Computed values

uncovered (0001) face of ruthenium, C atom (bonded to 3 H and S) of intact adsorbed MeSO3H, surface concentration Γ = 0.99 nm⁻² | r²SCAN+rVV10 (remark: at best metastable, as a reacted form is lower) | bond length C-H 1.09 Å | bond length C-S 1.75 Å | height above the adsorbate-free surface's top heavy atom 4.6 Å
gaseous GaF2Cl, name: chlorodifluorogallium | CCSD(T)//ωB97X-D3(BJ) | vertical ionization energy 12.91 eV
aqueous cleavage of the Si-O bond of Si(OH)3-OC2H5 (a cluster model of deposited SiO2) by HF2⁻, associative attack at 1 molar etchant, with 3 more water molecules included explicitly | LC-ωPBE-D3(BJ)/SMD//B3LYP-D4 (remark: this method missed its lab check; the change with temperature is unreliable) | log10 of the Eyring rate per bond in s⁻¹ (80 °C, 1 mol/L of etchant) 3.3
amorphous HfO2 bearing 6.7 OH groups per square nanometer, C atom (bonded to 2 O and C) of intact adsorbed acetic acid, surface concentration Γ = 0.84 nm⁻² | r²SCAN ΔSCF on r²SCAN+rVV10 geometries (remark: its lab check passed, but had no case like this; one small patch, and a learned potential made the glass; less sure, as electrons probably drifted into a level that the hole pulls down) | core-level C 1s binding energy (from the vacuum level of the adsorbate-free surface, calibrated to one measured line) 293.88 eV
ScFeB4 in Pbam, orthorhombic, after r2SCAN structural relaxation, unit cell with c < a < b | HSE | ballistic conductance per area (across the (001) plane) 0.0737 ×10¹⁵ S/m² | ballistic conductance per area (across the (100) plane) 0.0973 ×10¹⁵ S/m² | ballistic conductance per area (across the (010) plane) 0.108 ×10¹⁵ S/m² | ballistic conductance per area (across the (110) plane) 0.105 ×10¹⁵ S/m² | ballistic conductance per area (across the (101) plane) 0.0868 ×10¹⁵ S/m² | ballistic conductance per area (across the (011) plane) 0.0790 ×10¹⁵ S/m²
V at an W site in a-WN, mean of the per-site values | r²SCAN (remark: not checked against measurements; a learned potential made the glass; sites were chosen for an easy hop of the host's atom) | binding energy to a neighbouring W vacancy (positive if they attract) -0.17 eV | barrier to hop into a neighbouring W vacancy 0.61 eV | activation energy of the vacancy hop relative to W's own (barrier difference less binding) -0.44 eV
RuAl(110), terrace coverage 4.0 Br/nm², etch step *AlBr2 + *Br → AlBr3(g) (the Al is an adatom, and takes Br from the terrace), 1.00 nm² supercell | RPBE//r²SCAN+rVV10 (remark: not checked against measurements; its electronic state is in doubt; r2SCAN+rVV10's magnetism here may be an artefact) | activation barrier 0.20 eV | reverse barrier (from the adsorbed products) -0.04 eV | overall barrier (largest rise from any state to a later one, desorption included) 1.04 eV
substitutional Br at a top-layer Si site of the Si-terminated TaSi2(10-12) surface, optimized geometry has Br off its nominal site | rev-vdW-DF2 | height of Br above the clean surface's top atoms 1.03 Å | displacement of Br from the lattice site 1.72 Å | distance from Br to the nearest Ta 2.65 Å | Bader charge of Br -0.55 e | largest displacement of a host atom 0.12 Å
gaseous GaCl2(OiPr)⁻, doublet, anion of: dichloro(isopropoxo)gallium | ωB97X-D3(BJ) | zero-point energy 2.724 eV
interstitial O in amorphous In-Ga-Zn oxide (In:Ga:Zn = 1:3:2), at a site where it rests at charge 0 as a peroxide ion, with O bonded to Ga at 1.87 Å, Zn at 2.03 Å, and O bonded to Zn at 2.13 Å, In at 2.20 Å | HISS (remark: a learned potential made the glass; not checked against measurements, and a related check on crystals missed; a single hole may be bound too weakly; one site in one model; includes a lasting rearrangement of the glass) | transition level below conduction band (0/-1) 1.05 eV | transition level above valence band (0/-1) 2.72 eV
low-density a-InGaZnO4 (ρ = 4.75 g/cm³), 11 O atoms (those within 4 Å of the defect) at an O vacancy (charge +2; the missing O was bonded to 1 In, 1 Ga and 2 Zn; nearest metals Zn at 2.0 Å, Ga at 2.1 Å, Zn at 2.1 Å, In at 2.9 Å and Zn at 3.1 Å) | r²SCAN (remark: not checked against measurements; a learned potential made the glass; without the cell's charged background, about 0.2 eV higher per unit of positive charge) | mean initial-state O 1s binding-energy shift (relative to the same atoms without the defect) 0.17 eV
diamond cubic Si in Fd-3m, Au on Si's site next to B on Si's site, charge +1, spin 1/2, about C3v symmetry, nucleus: Si with 3 Si at 2.35 to 2.37 Å and 1 Au at 2.51 Å, 4.09 Å from the atom with the most spin, mean of 3 alike | DD-PBE0 on HSE06 geometries (remark: sensitive to the k-mesh) | net spin on the atom (in its Voronoi cell) 0.039 electrons